Simulation summary

Task: estimate the PBEsol result for monoclinic P21/c ZrO₂ doped with 6.25% Ti on the cation sites (on a (111) polar-phase template at -2% epitaxial strain, in its own energetically favored orientation, one Zr₃₀Ti₂O₆₄ quasirandom configuration) (remark: not checked against measurements; the monoclinic phase is strongly distorted).
Answer: mean static permittivity (at fixed strain) 24.2, static permittivity normal to the film (at fixed strain, with its long axis at about 55° to the film's normal, its twofold axis at about 55° to the film's normal and the normal within its acute angle) 22.3, mean optical permittivity 5.39, lowest principal static permittivity (at fixed strain) 17.9, middle principal static permittivity (at fixed strain) 23.8 and highest principal static permittivity (at fixed strain) 31.0

Q: What does LDA give for polar o-ZrO₂ with 12.5% of the cations replaced by Ti ((001) film, in-plane biaxial strain -2%, a single quasi-random Zr₂₈Ti₄O₆₄ configuration) (remark: not checked against measurements)?
A: The mean static permittivity (at fixed strain) is 25.9, the static permittivity normal to the film (at fixed strain) is 27.6, the mean optical permittivity is 5.79, the static permittivity along the long axis a (at fixed strain) is 22.6, the static permittivity along b (at fixed strain) is 27.6 and the static permittivity along the polar axis c (at fixed strain) is 27.6.

Q: What does PBEsol give for Al,Ce-codoped m-HfO₂ (P21/c), 6.25% Al and 3.12% Ce per cation site, compensating V_O on 1.56% of O sites (stress-free, Hf₂₉Al₂CeO₆₃ SQS supercell, one configuration)?
A: The mean static permittivity (at fixed strain) is 19.2, the lowest principal static permittivity (at fixed strain) is 16.4, the middle principal static permittivity (at fixed strain) is 20.6 and the highest principal static permittivity (at fixed strain) is 20.7.

Q: What does r2SCAN+rVV10 give for polar orthorhombic (Pca21) ZrO2 with Gd on 12.5% of the cation sites and compensating vacancies on 3.12% of the O sites (stress-free, one quasi-random Zr28Gd4O62 cell) (remark: a more distorted form of the stress-free polar phase is lower)?
A: The mean static permittivity (at fixed strain) is 26.7, the static permittivity along the long axis a (at fixed strain) is 20.8, the static permittivity along b (at fixed strain) is 26.1 and the static permittivity along the polar axis c (at fixed strain) is 33.1.

Task: estimate the r2SCAN+rVV10 result for Gd,F-codoped polar orthorhombic ZrO₂ (Pca2₁) with Gd on 6.25% of cation sites and F on 3.12% of anion sites (stress-free, Zr₃₀Gd₂O₆₂F₂ SQS supercell, one configuration).
Answer: mean static permittivity (at fixed strain) 24.7, static permittivity along the long axis a (at fixed strain) 20.8, static permittivity along b (at fixed strain) 26.3 and static permittivity along the polar axis c (at fixed strain) 27.0

Q: What does PBEsol give for the P21/c monoclinic phase of Hf₀.₅Zr₀.₅O₂ with Ga dopants at 6.25% of cation sites and charge-neutralizing O vacancies at 1.56% of sites (on a (001) polar-phase template at 0% epitaxial strain, in its own energetically favored orientation, one Hf₁₅Zr₁₅Ga₂O₆₃ quasirandom configuration) (remark: not checked against measurements)?
A: The mean static permittivity (at fixed strain) is 19.4, the static permittivity normal to the film (at fixed strain, with its long axis along the film's normal and its twofold axis in the film's plane) is 16.5, the mean optical permittivity is 5.09, the lowest principal static permittivity (at fixed strain) is 16.2, the middle principal static permittivity (at fixed strain) is 20.7 and the highest principal static permittivity (at fixed strain) is 21.3.

Q: What does LDA give for tetragonal P42/nmc Hf₀.₅Zr₀.₅O₂ with Si substituting 18.8% of the cations (stress-free, Hf₁₃Zr₁₃Si₆O₆₄ SQS supercell, one configuration) (remark: the same calculation in r2SCAN+rVV10 missed its lab check; the tetragonal cell is distorted, and is tetragonal only on average; the cell is held, and may deform if free)?
A: The mean static permittivity (at fixed strain) is 25.3, the lowest principal static permittivity (at fixed strain) is 19.8, the middle principal static permittivity (at fixed strain) is 24.5 and the highest principal static permittivity (at fixed strain) is 31.5.

Task: estimate the PBEsol result for Gd,Sc-codoped m-HfO₂ (P21/c), 6.25% Gd and 6.25% Sc per cation site, compensating V_O on 3.12% of O sites (stress-free, Hf₂₈Gd₂Sc₂O₆₂ SQS supercell, one configuration).
Answer: mean static permittivity (at fixed strain) 18.0, lowest principal static permittivity (at fixed strain) 15.5, middle principal static permittivity (at fixed strain) 18.4 and highest principal static permittivity (at fixed strain) 20.1

Q: What does r2SCAN+rVV10 give for polar orthorhombic (Pca21) HfO2 with Ca on 3.12% of the cation sites and compensating vacancies on 1.56% of the O sites ((111) film at +1% biaxial strain, one quasi-random Hf31CaO63 cell) (remark: not checked against measurements)?
A: The mean static permittivity (at fixed strain) is 21.8, the static permittivity normal to the film (at fixed strain) is 21.3, the mean optical permittivity is 4.67, the static permittivity along the long axis a (at fixed strain) is 19.3, the static permittivity along b (at fixed strain) is 23.2 and the static permittivity along the polar axis c (at fixed strain) is 22.8.

Q: What does r2SCAN give for polar o-HfO₂ with 6.25% of the cations replaced by Ti ((111) film, in-plane biaxial strain -2%, a single quasi-random Hf₃₀Ti₂O₆₄ configuration) (remark: not checked against measurements)?
A: The mean static permittivity (at fixed strain) is 22.0, the static permittivity normal to the film (at fixed strain) is 23.8, the mean optical permittivity is 4.86, the static permittivity along the long axis a (at fixed strain) is 19.7, the static permittivity along b (at fixed strain) is 23.9 and the static permittivity along the polar axis c (at fixed strain) is 22.6.

Task: estimate the r2SCAN+rVV10 result for the polar Pca2₁ phase of Hf₀.₅Zr₀.₅O₂ with 6.25 cat.% Ca and compensating vacancies on 3.12% of O sites ((001) film, in-plane biaxial strain -2%, a single quasi-random Hf₁₅Zr₁₅Ca₂O₆₂ configuration) (remark: not checked against measurements).
Answer: mean static permittivity (at fixed strain) 21.9, static permittivity normal to the film (at fixed strain) 25.5, mean optical permittivity 4.77, static permittivity along the long axis a (at fixed strain) 18.9, static permittivity along b (at fixed strain) 21.4 and static permittivity along the polar axis c (at fixed strain) 25.5

Q: What does r2SCAN+rVV10 give for monoclinic (P21/c) Hf0.5Zr0.5O2 with Ho on 6.25% of the cation sites and compensating vacancies on 1.56% of the O sites (stress-free, one quasi-random Hf15Zr15Ho2O63 cell)?
A: The mean static permittivity (at fixed strain) is 18.1, the lowest principal static permittivity (at fixed strain) is 15.3, the middle principal static permittivity (at fixed strain) is 18.7 and the highest principal static permittivity (at fixed strain) is 20.2.